Simulation summary

r2SCAN+rVV10 predicts that v$_\text{Mn}$ (q = 0) in Ti$_{3}$MnRh$_{2}$ (space group P4/mmm) (24-atom supercell, referenced to the pure elements) has a defect formation enthalpy ΔH$_{f}$ of 1.8 eV.